[PBE+D3(BJ)] InGaSSe in P-6m2, at 6 GPa: volume = 22.3 Å³ per atom
[MACE-MPA-0 (machine-learned potential)] Sn2GeSiSe8 in Cmm2 (remark: without LO-TO splitting): top optical phonon = 257 cm⁻¹